Cleavage along the (110) plane of tantalum nitride (TaN) (Fm-3m) (cleaved between atomic layers 1.55 Å apart, each surface terminated by both Ta and N) was studied in r2SCAN+rVV10 on r2SCAN geometries (remark: not checked against measurements; in r2SCAN the structure is unstable, or nearly so, even before it's strained; r2SCAN probably overstates the clean faces' magnetism; the slab has begun to turn into another phase), where its rigid work of separation (both faces together, unrelaxed) equals 5.66 J/m². Cleavage along the (10-11) plane of molybdenum disilicide (MoSi2) (P6_222) (C40 structure, cut through one atomic plane with its atoms split between the two sides, Si-terminated on both sides) was studied in r2SCAN+rVV10 on r2SCAN geometries (remark: not checked against measurements; r2SCAN probably overstates the clean faces' magnetism; treated as a metal, though r2SCAN gives it a small gap; this cut was chosen for its relaxed work, and a flat one may break fewer bonds), where its rigid work of separation (both faces together, unrelaxed) equals 5.34 J/m² and its peak traction (in rigid separation, estimated at r2SCAN's peak opening) equals 37.2 GPa.